First-principles data

According to r2SCAN+rVV10, the reaction O-H* + Ru(PhEt)(Et-chd) → O-Ru(PhEt)(Et-chd·H)* (Ru(PhEt)(Et-chd) = (1-ethyl-1,4-cyclohexadiene)(ethylbenzene)ruthenium) at a full inhibitor layer of (dimethylamino)trimethylsilane (bound by SiMe3(NMe2) + H* → SiC3H9* + C2H7N; 0.7 per nm²) on methylated a-SiO2 slab modeling SiOCH, bearing 2.8 Si-CH3 groups and 1.4 OH groups per nm² (1.45 nm² surface unit cell) (remark: a spectator ligand has slipped on or left its metal; one patch of a glass that a learned potential made; the slab may have a lower form) has a dTS(H–C), reacting atoms of 1.40 Å, a dTS(Ru–O), reacting atoms of 2.31 Å, a dTS(O–H), reacting atoms of 1.40 Å and a dTS(Ru–C), reacting atoms of 2.17 Å.